Simulation summary

compound & theory & calculated smallest vertical gap minus fundamental gap at the optimally tuned hybrid level [eV] \\
\hline
alpha-Ga$_2$O$_3$ & an optimally tuned hybrid (PBE-based, with a spin-orbit correction) & 0.24 \\